Simulation summary

Task: estimate the PBE+D3(BJ) result for the (100) In₂AlSb₃ surface (space group I4̄m2) (4.5 Å film) (remark: doubtful: it includes the strain energy of another functional's geometry).
Answer: surface energy γ 0.55 J/m2

Task: estimate the PBEsol result for a neutral vacant Ti site (Va_Ti) in TiTaAl₂ (space group Pmmm) (32-atom cell, from the pure elements).
Answer: E_form 2.11 eV

Task: estimate the PBEsol result for the (010) surface of TaPtAl2 (space group Pmc21) (5.7 Å film).
Answer: E_vac − E_F 4.02 eV

Q: What does RPBE give for the (010) AgAlO₂ surface (space group Pna2₁) (3.4 Å film) (remark: doubtful: it includes the strain energy of another functional's geometry)?
A: The surface energy γ is 1.17 J/m2.